CH3NCH2 adsorbed on Mo(111) by r²SCAN+rVV10//rev-vdW-DF2 (remark: the same calculation in rev-vdW-DF2 missed its lab check) -> E$_{ads}$ (negative if bound) -2.57 eV, ΔE$_f$ (vs. CH$_4$(g), NH$_3$(g), H$_2$(g)) 0.92 eV
gas-phase reaction As(OEt)3 + H2O → As(OH)(OEt)2 + EtOH by ωB97M(2)//ωB97M-V (remark: not checked against measurements; the barrier from the reactants' complex may be much higher) -> H$_{TS}$ − ΣH(separated reactants) at 298 K, one step 99.9 kJ/mol
rock salt GaN with Mg on 25% of the cation sites and Ta on 12.5% of the cation sites, stress-free, one quasi-random Ga30Mg12Ta6N48 cell by HSE06 on r²SCAN+rVV10 geometries (remark: this method missed its lab check) -> computed bandgap (counting any defect levels) 3.0 eV
2H-MoS$_2$ (P63/mmc) with 12.5% of the Mo atoms replaced by Nb (2.3×10²¹ cm⁻³), layered bulk, periodic dopants (q = 0), undoped r2SCAN+rVV10 cell, w/o SOC by r²SCAN on r²SCAN+rVV10 geometries (remark: the same calculation in HSE06 missed its lab check; the band is ill-defined at some k-points) -> optical effective mass of the valence-band holes 0.929 m_0, ħω_p 1.85 eV
gas-phase reaction Sn(OiPr)2 → Sn(OH)(OiPr) + propene by ωB97M-V//PBE0-D3(BJ) (remark: not checked against measurements) -> ΔrH(298 K) 58.6 kJ/mol, Gibbs free energy of reaction at 298 K and 1 bar 6 kJ/mol, Gibbs free energy of reaction at 500 K and 1 bar -32 kJ/mol, Gibbs free energy of reaction at 700 K and 1 bar -70 kJ/mol
gas-phase dissociative electron attachment e⁻ + GeCl3(NEt2) → GeCl2(NEt2)⁻ + Cl by r²SCAN-D4//ωB97X-D3(BJ) (remark: not checked against measurements) -> thermochemical onset at 0 K 0.78 eV
a-InGaZnO$_4$ slab with 6.9 surface OH per nm², reaction C6H6N* + H* → aniline at a full inhibitor layer of aniline (bound by aniline + OH* → C6H6N* + H2O; 4.3 per nm²), in-plane cell area 1.16 nm² by transition-state theory on rev-vdW-DF2//r²SCAN+rVV10 (remark: r2SCAN+rVV10 missed its lab check on layers' densities and losses; one patch of a glass that a learned potential made; the slab has a lower form) -> k$_B$ T² d ln k$_{fwd}$/dT at 250 °C 1.36 eV, 250 °C rate constant in the forward direction, as log10(k/s⁻¹) 0.4, log k$_b$ (base 10, backward reaction, s⁻¹) at 250 °C 5.8, activation energy from the local Arrhenius slope for gaseous product desorption at 250 °C 0.71 eV, common logarithm of k$_{des}$ in s⁻¹ for the volatile product at 250 °C 11.2
Pt(acac)2/Cu(111) (bare surface), not dissociated, surface concentration 0.67E14 cm-2 by r²SCAN+rVV10 (remark: this method missed its lab check) -> adsorption energy E$_{ads}$ (negative = exothermic) -2.08 eV
gas-phase dissociative electron attachment e⁻ + OPh → Ph⁻ + O, parent molecule: phenoxyl radical by PBE0-D3(BJ)//ωB97X-D3(BJ) (remark: not checked against measurements) -> thermochemical onset at 0 K 4.52 eV
gas-phase reaction GaMe2(NEt2) → GaHMe2 + EtN=CHMe by ωB97M(2)//PBE0-D3(BJ) (remark: not checked against measurements) -> ΔrH(298 K) 125.0 kJ/mol
gaseous Sn(SiCl3)Cl3, name: trichloro(trichlorosilyl)tin by binary-encounter-Bethe (BEB) theory on Hartree-Fock orbitals with an ωB97M-V threshold (remark: not checked against measurements) -> total ionization cross section at an incident electron energy of 12 eV 0.196 Å², total ionization cross section at an incident electron energy of 15 eV 1.93 Å², total ionization cross section at an incident electron energy of 20 eV 7.57 Å², total ionization cross section at an incident electron energy of 30 eV 15.4 Å², total ionization cross section at an incident electron energy of 50 eV 21.6 Å², total ionization cross section at an incident electron energy of 70 eV 22.7 Å²
pair of neutral Hf and W atoms in vacuum, lowest-energy state found, with respect to the isolated atoms by scalar-relativistic Hartree-Fock (remark: not checked against measurements) -> E$_{int}$ at R = 0.4 Å 10114.6 eV, E$_{int}$ at R = 0.45 Å 7054.7 eV, E$_{int}$ at R = 0.5 Å 4961.1 eV, E$_{int}$ at R = 0.6 Å 2519.0 eV, E$_{int}$ at R = 0.7 Å 1346.6 eV, E$_{int}$ at R = 0.8 Å 759.0 eV